Computed values

Within DFT-r2SCAN, AlNiS2 (space group I-42d) is found to have a density of states within about 0.4 eV of the Fermi energy of 0.434 states/eV per atom, a degree of spin polarisation around EF of -97.97 % and a largest on-site spin moment of 0.879 μB.